Computed values

Formula	Case	Method	Remark	Isotropic C-13 hyperfine coupling of the atom with the most spin (charge state -1) [MHz]
substitutional carbon defect (C_Si) near the SiO$_{2}$-on-SiC interface (4H polytype, (11$\bar{2}$0) plane)	0.6 Å from interface 2 in a-SiO$_{2}$, coordinated by 1 C and 3 O	hybrid DFT (HSE06)	one site in one model; involves a charge that breaks a bond of the interface's own; this method missed its lab check	105.2